Relaxed structures from a DFT study of an ordered monolayer of the carboxylic acid C13H23F3O2 (R-COOH → RCOO* + ½ H2, R = 12,12,12-trifluorododecyl) on bare Ir(111)

They can include metastable forms, forms that only their symmetry keeps from distorting, and reference structures, such as a clean host or a free molecule. Many lattices were held, and may come from another functional. Learned potentials proposed many of the starting structures, and made any amorphous part.

A slab (26 C, 6 F, 44 H, 28 Ir and 4 O atoms), relaxed in rev-vdW-DF2 with the first 14 atoms held:
108
Lattice="-9.4882 -2.3477 0 0 -4.6954 0 0 0 42" pbc="T T F"
Ir -6.777 -5.478 1
Ir -4.066 -5.478 1
Ir -8.133 -3.13 1
Ir -5.422 -3.13 1
Ir -2.711 -3.13 1
Ir 0 -3.13 1
Ir -1.355 -0.783 1
Ir -8.133 -6.261 3.213
Ir -6.777 -3.913 3.213
Ir -4.066 -3.913 3.213
Ir -1.355 -3.913 3.213
Ir -5.422 -1.565 3.213
Ir -2.711 -1.565 3.213
Ir 0 -1.565 3.213
Ir -8.135 -4.702 5.436
Ir -5.428 -4.693 5.415
Ir -2.706 -4.691 5.412
Ir -1.356 -2.358 5.449
Ir -4.068 -2.349 5.419
Ir -9.477 -7.037 5.454
Ir -6.78 -2.365 5.466
Ir -6.751 -5.49 7.592
Ir -4.07 -5.487 7.571
Ir -1.388 -0.777 7.581
Ir -8.132 -3.14 7.674
Ir -5.419 -3.14 7.675
Ir -2.723 -3.136 7.656
Ir -0.008 -3.124 7.664
O -2.899 -3.248 9.75
O -9.425 -5.278 9.759
O -8.277 -3.305 9.776
O -5.183 -3.29 9.789
C -8.869 -4.288 10.341
C -4.03 -3.413 10.323
H -5.455 -5.395 11.549
C -3.958 -3.844 11.77
H -3.049 -4.464 11.862
C -8.87 -4.303 11.856
H -0.876 -3.497 11.992
H -8.004 -4.927 12.147
H -8.663 -3.279 12.211
C -5.184 -4.6 12.271
H -6.044 -3.911 12.307
H -1.508 -1.874 12.281
H -3.776 -2.948 12.389
C -0.647 -2.539 12.49
C -4.924 -5.204 13.65
H -6.584 -1.902 13.559
H -4.095 -1.241 13.577
C -0.486 -2.756 13.997
H -1.901 -4.382 14.105
H -9.075 -5.727 14.168
C -6.144 -5.874 14.275
H -4.557 -4.419 14.336
H -6.921 -5.107 14.455
H -0.287 -1.789 14.503
H -2.583 -2.814 14.557
C -1.68 -3.447 14.657
H -5.108 -2.712 15.392
H -7.632 -3.089 15.604
C -5.824 -1.892 15.587
C -1.455 -3.788 16.131
H -0.525 -4.381 16.225
H -2.785 -0.794 16.152
H -5.3 -5.888 16.266
C -7.055 -2.448 16.3
H -7.725 -6.305 16.57
H -3.541 -3.982 16.689
H -1.284 -2.857 16.709
C -2.608 -4.576 16.755
H -6.095 -4.123 17.273
C -6.711 -3.247 17.556
H -8.59 -4.321 17.676
C -2.363 -4.975 18.209
H -6.073 -2.631 18.218
H -3.638 -2.029 18.205
C -7.935 -3.718 18.337
H -1.417 -0.851 18.276
H -8.536 -2.837 18.638
H -4.442 -5.247 18.76
H -2.211 -4.066 18.824
C -3.49 -1.117 18.817
H -7.008 -5.434 19.276
C -7.572 -4.53 19.579
H -9.472 -5.551 19.791
H -6.88 -3.942 20.212
H -2.253 -2.053 20.322
C -3.212 -1.505 20.267
C -8.789 -4.939 20.408
H -4.44 -3.291 20.355
H -9.353 -4.037 20.704
H -3.065 -5.284 20.865
C -4.308 -2.349 20.917
H -5.269 -1.807 20.87
H -7.884 -1.972 21.393
C -8.383 -5.72 21.659
F -1.012 -4.462 21.874
H -7.675 -5.145 22.274
H -3.05 -3.278 22.434
C -3.958 -2.661 22.374
F -5.37 -4.581 22.471
C -0.056 -3.719 22.549
H -3.758 -1.737 22.938
F -0.704 -2.607 23.014
C -5.036 -3.4 23.113
F -6.205 -2.694 23.214
F -9.176 -6.8 23.629
F -4.662 -3.739 24.374

A slab (26 C, 6 F, 44 H, 28 Ir and 4 O atoms), relaxed in rev-vdW-DF2 with the first 14 atoms held:
108
Lattice="-9.4882 -2.3477 0 0 -4.6954 0 0 0 42" pbc="T T F"
Ir -6.777 -5.478 1
Ir -4.066 -5.478 1
Ir -8.133 -3.13 1
Ir -5.422 -3.13 1
Ir -2.711 -3.13 1
Ir 0 -3.13 1
Ir -1.355 -0.783 1
Ir -8.133 -6.261 3.213
Ir -6.777 -3.913 3.213
Ir -4.066 -3.913 3.213
Ir -1.355 -3.913 3.213
Ir -5.422 -1.565 3.213
Ir -2.711 -1.565 3.213
Ir 0 -1.565 3.213
Ir -5.437 -4.695 5.414
Ir -2.696 -4.696 5.415
Ir -4.065 -2.343 5.387
Ir -8.143 -4.7 5.474
Ir -9.479 -2.353 5.47
Ir -6.79 -2.337 5.452
Ir -1.341 -2.339 5.451
Ir -4.067 -5.484 7.595
Ir -5.372 -3.117 7.58
Ir -2.76 -3.118 7.582
Ir -6.747 -5.468 7.659
Ir -8.103 -3.143 7.658
Ir -0.033 -3.146 7.661
Ir -1.389 -0.776 7.656
O -6.678 -5.193 9.754
O -0.24 -3.285 9.75
O -7.868 -3.244 9.753
O -1.427 -0.54 9.752
C -0.988 -4.169 10.297
C -7.08 -4.1 10.284
H -5.539 -3.121 11.246
H -3.215 -5.122 11.565
C -6.412 -3.719 11.586
H -1.971 -2.846 11.555
C -1.484 -3.832 11.684
H -6.009 -4.634 12.047
H -7.707 -2.057 12.056
C -2.464 -4.816 12.318
H -0.611 -3.649 12.335
H -9.092 -4.03 12.566
C -7.243 -2.911 12.579
H -1.932 -1.039 12.622
H -3.734 -3.308 13.195
C -8.299 -3.76 13.288
H -6.554 -2.49 13.335
C -3.161 -4.195 13.529
H -4.835 -5.572 13.58
H -7.835 -4.714 13.61
H -9.441 -6.853 14.208
H -2.4 -3.813 14.237
C -4.096 -5.142 14.283
C -8.911 -3.079 14.513
H -1.179 -1.988 14.625
H -3.518 -1.304 14.677
H -5.378 -3.571 15.037
H -8.094 -2.748 15.185
C -0.374 -1.633 15.297
C -4.823 -4.443 15.434
H -6.571 -5.718 15.536
H -9.316 -4.887 15.625
H -4.07 -4.028 16.133
C -5.786 -5.335 16.218
H -1.567 -4.755 16.184
C -1.001 -0.952 16.512
H -5.245 -1.53 16.594
H -2.71 -2.271 16.652
H -6.982 -3.714 17.01
H -0.196 -0.573 17.173
C -1.921 -1.869 17.318
C -6.44 -4.602 17.39
H -8.194 -5.864 17.568
H -1.346 -2.747 17.671
H -5.645 -4.211 18.055
C -7.396 -5.46 18.221
H -3.151 -4.993 18.158
C -2.575 -1.175 18.512
H -6.85 -6.338 18.618
H -4.303 -2.466 18.673
H -8.606 -3.832 18.98
H -1.785 -0.769 19.174
C -3.489 -2.092 19.325
C -8.024 -4.684 19.38
H -0.245 -3.635 19.682
H -2.921 -2.981 19.653
H -7.218 -4.246 19.997
H -4.674 -5.211 20.214
C -8.916 -5.538 20.28
C -4.088 -1.393 20.546
H -8.327 -6.375 20.692
H -5.811 -2.718 20.772
H -0.673 -1.568 21.053
H -3.277 -1.008 21.186
C -0.018 -2.37 21.43
C -4.977 -2.319 21.375
F -1.857 -3.871 21.731
H -4.403 -3.176 21.761
H -8.709 -4.241 22.024
F -6.355 -5.238 22.188
C -0.836 -3.194 22.388
C -5.589 -1.63 22.569
F -0.096 -4.151 23.018
F -6.417 -2.454 23.27
F -1.435 -2.439 23.345
F -4.65 -1.154 23.433

A slab (26 C, 6 F, 44 H, 28 Ir and 4 O atoms), relaxed in rev-vdW-DF2 with the first 14 atoms held:
108
Lattice="-9.4882 -2.3477 0 0 -4.6954 0 0 0 42" pbc="T T F"
Ir -6.777 -5.478 1
Ir -4.066 -5.478 1
Ir -8.133 -3.13 1
Ir -5.422 -3.13 1
Ir -2.711 -3.13 1
Ir 0 -3.13 1
Ir -1.355 -0.783 1
Ir -8.133 -6.261 3.213
Ir -6.777 -3.913 3.213
Ir -4.066 -3.913 3.213
Ir -1.355 -3.913 3.213
Ir -5.422 -1.565 3.213
Ir -2.711 -1.565 3.213
Ir 0 -1.565 3.213
Ir -8.134 -4.691 5.418
Ir -5.419 -4.692 5.418
Ir 0 -4.693 5.423
Ir -4.068 -2.349 5.425
Ir -2.696 -4.697 5.455
Ir -6.775 -2.361 5.458
Ir -1.371 -2.349 5.453
Ir -9.473 -5.484 7.575
Ir -6.778 -5.484 7.596
Ir -4.086 -5.489 7.576
Ir -8.134 -3.14 7.655
Ir -5.426 -3.141 7.674
Ir -2.726 -3.138 7.668
Ir -1.347 -0.791 7.672
O -8.321 -3.131 9.742
O -5.228 -3.264 9.785
O -2.945 -3.207 9.769
O -1.116 -0.802 9.785
C -4.079 -3.355 10.339
C -9.452 -3.154 10.334
H -3.855 -4.865 11.763
C -4.054 -3.775 11.795
C -9.388 -3.278 11.84
H -7.404 -2.413 11.792
H -9.232 -4.36 12.02
H -2.04 -3.066 12.046
H -5.062 -3.645 12.221
H -0.885 -0.68 12.261
C -8.248 -2.487 12.498
C -2.975 -3.085 12.631
H -8.589 -6.151 12.698
H -3.262 -2.029 12.794
H -7.3 -4.102 13.563
H -2.351 -4.788 13.803
C -7.772 -3.129 13.801
H -5.976 -1.918 13.922
C -2.725 -3.762 13.98
H -0.851 -2.71 14.219
H -8.641 -3.361 14.447
H -3.676 -3.877 14.535
C -6.791 -2.264 14.59
C -1.718 -3 14.844
H -7.31 -6.044 14.937
H -2.173 -2.051 15.188
H -5.62 -3.872 15.438
H -0.658 -4.681 15.692
C -6.189 -2.991 15.792
H -4.5 -1.654 16.017
C -1.203 -3.787 16.05
H -8.986 -4.835 16.336
H -7.005 -3.398 16.42
H -2.056 -4.169 16.644
C -5.287 -2.109 16.653
C -0.285 -2.963 16.954
H -5.879 -5.959 17.054
H -4.005 -3.682 17.4
H -0.86 -2.129 17.402
H -8.482 -2.222 17.606
C -4.63 -2.865 17.807
C -9.107 -6.126 18.061
H -3.024 -1.443 18.108
H -7.492 -4.728 18.417
H -5.413 -3.363 18.413
H -0.394 -4.31 18.649
C -3.781 -1.977 18.717
C -8.253 -5.279 19.005
H -4.421 -1.189 19.16
H -2.408 -3.51 19.384
H -8.887 -4.503 19.478
H -6.884 -2.143 19.623
C -3.083 -2.755 19.832
C -7.562 -6.1 20.092
H -1.547 -1.276 20.211
H -3.834 -3.326 20.409
H -8.319 -6.691 20.639
H -5.993 -4.679 20.551
C -2.291 -1.859 20.787
C -6.783 -5.238 21.086
H -2.97 -1.127 21.256
H -0.828 -3.347 21.435
H -7.458 -4.487 21.527
H -5.414 -2.09 21.807
C -1.579 -2.668 21.873
C -6.156 -6.072 22.203
F -9.432 -3.311 22.28
H -2.292 -3.291 22.438
F -4.484 -4.421 22.662
H -6.921 -1.964 22.737
C -0.863 -1.812 22.885
C -5.455 -5.231 23.238
F -1.712 -1.009 23.587
F -0.16 -2.553 23.783
F -6.309 -4.387 23.888
F -4.824 -1.285 24.177

A slab (13 C, 3 F, 22 H, 16 Ir and 2 O atoms), relaxed in rev-vdW-DF2 with the first 8 atoms held:
56
Lattice="-5.4218 0 0 0 -4.6954 0 0 0 42" pbc="T T F"
Ir -2.711 -3.13 1
Ir 0 -3.13 1
Ir -4.066 -0.783 1
Ir -1.355 -0.783 1
Ir -4.066 -3.913 3.213
Ir -1.355 -3.913 3.213
Ir -2.711 -1.565 3.213
Ir 0 -1.565 3.213
Ir -2.709 -4.69 5.425
Ir -0.001 -4.69 5.423
Ir -4.066 -2.349 5.43
Ir -1.353 -2.36 5.46
Ir -4.068 -0.791 7.577
Ir -1.355 -0.788 7.594
Ir -5.419 -3.14 7.674
Ir -2.717 -3.141 7.661
O -5.197 -3.246 9.787
O -2.914 -3.214 9.757
C -4.046 -3.352 10.334
H -2.234 -0.235 11.531
C -4.02 -3.747 11.797
H -4.782 -4.539 11.913
C -2.65 -4.228 12.277
H -1.945 -3.377 12.306
H -4.385 -2.892 12.397
H -0.874 -1.307 13.335
H -3.4 -1.092 13.573
C -2.717 -0.223 13.639
C -1.349 -0.698 14.131
H -0.687 -4.519 14.281
H -3.166 -4.24 14.393
H -4.956 -2.553 15.112
H -2.057 -2.406 15.252
C -1.412 -1.521 15.417
C -0.041 -1.98 15.914
H -4.824 -1.095 16.102
H -1.911 -0.929 16.211
H -3.636 -3.847 16.911
H -0.735 -3.729 16.982
C -0.112 -2.835 17.179
C -4.165 -3.275 17.7
H -3.541 -2.381 17.892
H -0.638 -2.271 17.973
H -2.356 -0.45 18.775
H -4.865 -0.324 18.775
C -4.257 -4.117 18.972
C -2.89 -4.529 19.521
H -4.807 -3.551 19.746
H -2.269 -3.632 19.684
F -0.908 -1.72 20.577
H -3.575 -1.549 20.693
C -3.015 -0.61 20.836
C -1.685 -0.97 21.442
H -3.562 -0.022 21.591
F -0.935 -4.565 21.761
F -1.816 -1.707 22.58

A slab (13 C, 3 F, 22 H, 16 Ir and 2 O atoms), relaxed in rev-vdW-DF2 with the first 8 atoms held:
56
Lattice="2.7109 4.6954 0 -2.7109 4.6954 0 0 0 42" pbc="T T F"
Ir 0 1.565 1
Ir -1.355 3.913 1
Ir 1.355 3.913 1
Ir 0 6.261 1
Ir 0 3.13 3.213
Ir -1.355 5.478 3.213
Ir 1.356 5.478 3.213
Ir 0 7.826 3.213
Ir 1.347 2.342 5.426
Ir -0.008 4.69 5.425
Ir 2.71 4.694 5.43
Ir -1.346 2.351 5.458
Ir 1.345 3.906 7.589
Ir 0.012 6.266 7.595
Ir 0.013 1.565 7.681
Ir -1.348 3.926 7.667
O 0.033 1.327 9.789
O -1.529 4.048 9.759
C -2.235 4.949 10.327
H 0.289 7.253 11.519
H 1.661 4.769 11.748
C -2.657 4.686 11.757
C 0.471 8.014 12.298
H 0.408 0.822 12.393
H -1.148 3.299 12.481
H 1.332 2.962 13.344
H -0.027 5.511 13.311
C -0.293 7.641 13.567
C 0.084 6.265 14.115
H 1.158 6.256 14.388
H -0.137 8.408 14.351
H -1.825 5.831 15.034
H -0.451 3.711 15.062
C -0.754 5.838 15.32
C -0.373 4.464 15.87
H -0.664 6.596 16.122
H 0.694 4.47 16.171
H -0.948 1.891 16.819
H -2.297 4.017 16.751
C -1.231 4.026 17.056
C -0.852 2.655 17.614
H 0.217 2.66 17.903
H -1.158 4.783 17.862
H -0.052 6.925 18.546
H 1.239 4.794 18.702
C 1.019 6.951 18.826
C 1.428 5.606 19.427
H -0.197 0.917 19.62
H -1.602 3.038 19.601
F 0.934 2.941 20.58
H -0.398 5.246 20.584
C 0.691 5.318 20.738
C 1.131 4.039 21.395
H 0.863 6.127 21.467
F -0.243 8.736 21.706
F 0.454 3.785 22.549

A slab (13 C, 3 F, 22 H, 16 Ir and 2 O atoms), relaxed in rev-vdW-DF2 with the first 8 atoms held:
56
Lattice="-5.4218 0 0 0 -4.6954 0 0 0 42" pbc="T T F"
Ir -2.711 -3.13 1
Ir 0 -3.13 1
Ir -4.066 -0.783 1
Ir -1.355 -0.783 1
Ir -4.066 -3.913 3.213
Ir -1.355 -3.913 3.213
Ir -2.711 -1.565 3.213
Ir 0 -1.565 3.213
Ir -1.347 -2.351 5.422
Ir -4.069 -2.345 5.435
Ir -2.723 -0.005 5.427
Ir -5.416 -4.684 5.456
Ir -2.688 -3.14 7.587
Ir -1.384 -0.776 7.588
Ir -0.006 -3.118 7.672
Ir -4.065 -0.788 7.653
O -4.14 -0.971 9.739
O -5.33 -2.919 9.794
C -4.721 -1.938 10.341
H -2.864 -0.731 11.72
C -4.697 -1.857 11.852
H -0.007 -1.07 12.121
H -5.068 -2.807 12.27
H -2.651 -2.361 12.381
C -3.314 -1.475 12.401
H -1.541 -4.469 13.548
C -3.374 -0.882 13.809
H -4.064 -0.015 13.799
C -2.007 -0.422 14.317
H -1.335 -1.296 14.427
H -3.812 -1.611 14.52
H -0.217 -3.273 15.333
H -2.739 -3.473 15.514
C -2.07 -4.347 15.636
C -0.704 -3.873 16.129
H -0.045 -0.053 16.291
H -2.542 -0.285 16.414
H -4.321 -1.997 17.138
H -1.419 -2.159 17.238
C -0.777 -3.044 17.411
C -4.833 -2.587 17.925
H -4.191 -3.473 18.101
H -1.282 -3.634 18.2
H -0.127 -0.863 19.022
H -3.043 -0.702 19.005
C -4.927 -1.759 19.206
C -3.562 -1.333 19.75
H -2.926 -2.222 19.902
H -0.041 -2.34 19.979
F -1.593 -4.139 20.799
H -4.266 -4.329 20.93
C -3.692 -0.565 21.068
C -2.367 -0.187 21.673
H -4.229 -1.163 21.823
F -1.61 -1.276 22.01
F -2.508 -4.129 22.799

A slab (13 C, 3 F, 22 H, 20 Ir and 2 O atoms), relaxed in rev-vdW-DF2 with the first 10 atoms held:
60
Lattice="-6.7773 2.3477 0 0 -4.6954 0 0 0 42" pbc="T T F"
Ir -2.711 -3.13 1
Ir 0 -3.13 1
Ir -4.066 -0.783 1
Ir -1.355 -0.783 1
Ir -5.422 1.565 1
Ir -1.355 -3.913 3.213
Ir -5.422 -1.565 3.213
Ir -2.711 -1.565 3.213
Ir 0 -1.565 3.213
Ir -4.066 0.782 3.213
Ir -4.076 -2.35 5.427
Ir -1.341 -2.353 5.436
Ir -6.775 -2.347 5.439
Ir -2.711 -0.001 5.405
Ir -5.43 0.01 5.459
Ir -2.706 -3.135 7.611
Ir -4.026 -0.766 7.595
Ir -1.389 -0.785 7.603
Ir -0.008 -3.129 7.677
Ir -5.413 1.581 7.662
O -5.457 1.789 9.744
O -6.612 -0.934 9.781
C -5.94 -1.874 10.328
H -3.5 -1.845 11.141
H -4.02 -0.218 11.61
C -5.571 -1.742 11.782
C -4.097 -1.287 11.886
H -5.681 1.962 12.249
H -6.25 -1.035 12.284
H -1.473 -1.646 12.569
H -1.92 -0.066 13.232
C -3.514 -1.539 13.275
C -2.036 -1.158 13.39
H -3.625 -2.615 13.515
H -4.1 -0.996 14.043
H -6.149 0.694 14.07
C -1.428 -1.555 14.737
H -6.61 2.257 14.761
H -1.547 -2.648 14.88
C -6.73 1.162 14.89
H -2.008 -1.081 15.555
H -4.055 0.756 15.625
C -6.138 0.738 16.234
H -4.623 -2.413 16.314
H -6.202 -0.362 16.334
C -4.686 1.182 16.43
H -6.754 1.153 17.052
H -2.022 -3.912 17.209
C -4.115 0.784 17.791
H -2.592 -2.369 17.861
H -4.181 -0.315 17.911
C -2.665 -3.465 17.989
H -4.746 1.214 18.59
F -6.624 -1.623 18.692
C -2.143 -3.86 19.372
H -2.191 -0.256 19.511
C -0.715 -3.454 19.624
F -0.546 -2.089 19.582
H -2.752 -3.399 20.169
F -0.267 -3.864 20.845

A slab (13 C, 3 F, 22 H, 20 Ir and 2 O atoms), relaxed in rev-vdW-DF2 with the first 10 atoms held:
60
Lattice="-6.7773 2.3477 0 0 -4.6954 0 0 0 42" pbc="T T F"
Ir -2.711 -3.13 1
Ir 0 -3.13 1
Ir -4.066 -0.783 1
Ir -1.355 -0.783 1
Ir -5.422 1.565 1
Ir -1.355 -3.913 3.213
Ir -5.422 -1.565 3.213
Ir -2.711 -1.565 3.213
Ir 0 -1.565 3.213
Ir -4.066 0.782 3.213
Ir -4.059 -2.349 5.425
Ir -1.362 -2.347 5.442
Ir -5.425 -0.001 5.405
Ir -0.017 -0.007 5.437
Ir -2.705 0.01 5.459
Ir -6.746 -0.785 7.605
Ir -4.108 -0.768 7.594
Ir -5.428 1.56 7.609
Ir -2.722 -3.116 7.67
Ir -1.348 -0.785 7.673
O -2.714 -2.879 9.768
O -1.505 -0.939 9.765
C -2.208 -1.847 10.331
H -3.885 0.01 11.138
H -4.719 -1.533 11.402
C -2.574 -1.599 11.769
C -3.934 -0.868 11.808
H -1.795 -0.968 12.223
H -2.631 -2.556 12.316
H -5.592 1.205 12.611
H -6.441 -0.31 12.938
C -4.294 -0.416 13.222
C -5.621 0.34 13.302
H -3.486 0.233 13.612
H -4.329 -1.294 13.899
H -0.434 0.123 14.138
H -1.303 -1.37 14.52
C -5.93 0.826 14.72
C -0.457 -0.734 14.842
H -5.092 1.458 15.075
H -5.964 -0.043 15.407
H -1.991 -3.256 15.698
H -2.869 -0.055 16.045
C -0.72 -0.223 16.257
C -2.021 0.571 16.386
H -6.65 -1.94 16.586
H -0.742 -1.08 16.958
H -3.56 -1.954 17.297
H -4.44 1.224 17.554
C -2.296 -3.639 17.808
C -3.605 -2.858 17.931
H -1.453 -3.015 18.159
H -2.324 0.184 18.489
F -5.39 -0.721 18.699
C -3.881 -2.453 19.381
F -6.269 2.083 19.383
C -5.208 -1.77 19.575
H -3.101 -1.766 19.752
H -3.883 -3.334 20.043
F -5.341 -1.247 20.832

A slab (13 C, 3 F, 22 H, 20 Ir and 2 O atoms), relaxed in rev-vdW-DF2 with the first 10 atoms held:
60
Lattice="-6.7773 2.3477 0 0 -4.6954 0 0 0 42" pbc="T T F"
Ir -2.711 -3.13 1
Ir 0 -3.13 1
Ir -4.066 -0.783 1
Ir -1.355 -0.783 1
Ir -5.422 1.565 1
Ir -1.355 -3.913 3.213
Ir -5.422 -1.565 3.213
Ir -2.711 -1.565 3.213
Ir 0 -1.565 3.213
Ir -4.066 0.782 3.213
Ir -1.355 -2.349 5.405
Ir -5.418 0.001 5.439
Ir -2.72 -0.003 5.428
Ir -6.763 2.343 5.435
Ir -4.074 -2.337 5.461
Ir -2.67 -3.115 7.596
Ir -0.032 -3.133 7.602
Ir -1.351 -0.788 7.61
Ir -4.055 -0.768 7.675
Ir -5.429 1.563 7.667
O -4.086 -0.534 9.777
O -5.285 1.408 9.755
C -4.597 0.499 10.331
H -3.259 -3.528 11.777
C -4.272 0.715 11.791
H -5.422 -2.166 11.934
H -0.313 -1.726 11.974
H -4.163 -0.268 12.277
C -5.244 1.624 12.538
C -6.579 0.968 12.893
H -1.006 -4.28 13.003
H -2.563 -1.516 13.447
H -4.756 -2.748 13.474
H -6.388 0.068 13.509
C -0.709 -0.42 13.665
C -1.956 -1.071 14.26
H -3.087 0.769 14.436
H -0.125 0.038 14.489
H -4.683 -1.147 14.833
H -1.653 -1.916 14.91
C -2.812 -0.095 15.07
C -4.073 -0.728 15.655
H -5.321 1.039 15.819
H -2.199 0.321 15.894
H -3.785 -1.587 16.29
H -6.726 -0.987 16.361
C -4.942 0.229 16.472
C -6.116 -0.487 17.139
H -0.656 -1.121 17.321
H -4.329 0.72 17.252
H -5.722 -1.292 17.788
H -1.989 -3.21 17.855
C -0.238 -1.915 17.967
C -1.376 -2.704 18.619
F -2.924 -0.88 18.682
H -6.414 0.933 18.747
H -0.981 -3.485 19.29
C -2.317 -1.862 19.438
F -3.327 -2.602 19.982
F -1.689 -1.218 20.467

A slab (20 Ir atoms), relaxed in rev-vdW-DF2 with the first 10 atoms held:
20
Lattice="-6.7773 2.3477 0 0 -4.6954 0 0 0 42" pbc="T T F"
Ir -2.711 -3.13 1
Ir 0 -3.13 1
Ir -4.066 -0.783 1
Ir -1.355 -0.783 1
Ir -5.422 1.565 1
Ir -1.355 -3.913 3.213
Ir -5.422 -1.565 3.213
Ir -2.711 -1.565 3.213
Ir 0 -1.565 3.213
Ir -4.066 0.782 3.213
Ir 0 -4.693 5.423
Ir -4.067 -2.345 5.423
Ir -1.356 -2.346 5.423
Ir -5.422 0.003 5.423
Ir -2.711 0.002 5.423
Ir -2.71 -3.13 7.622
Ir -6.776 -0.782 7.622
Ir -4.065 -0.782 7.623
Ir -1.355 -0.782 7.623
Ir -5.42 1.567 7.623
